Si (Fd-3m), Si-site Au at a perfect (undissociated) screw dislocation, Burgers vector 1/2⟨110⟩, line along ⟨110⟩, core structure: glide set, reconstructed with a double period, one defect per 15.4 Å of line by dielectric-dependent r2SCAN hybrid on r2SCAN geometries (remark: the same calculation in r2SCAN missed its lab check) => binding energy to the dislocation in charge state 0 (positive = attractive) 1.60 eV